Crystal & System & Functional & Remark & Result \\
\hline
gaseous AsO(OH)2 & name: dihydroxooxoarsenic & ωB97M-V//ωB97X-D3(BJ) & spin-contaminated & O(2p) character of the hole left by vertical ionisation 47 %; As(4p) character of the hole left by vertical ionisation 25 %; As(4s) character of the hole left by vertical ionisation 22 % \\
gaseous CrO2(OiPr)2 & name: diisopropoxodioxochromium & ωB97M-V//ωB97X-D3(BJ) & - & O(2p) character of the hole left by vertical ionisation 77 %; C(2p) character of the hole left by vertical ionisation 15 %; H(1s) character of the hole left by vertical ionisation 6 %; root-mean-square radius of the orbital emptied on vertical ionisation 2.1 Å \\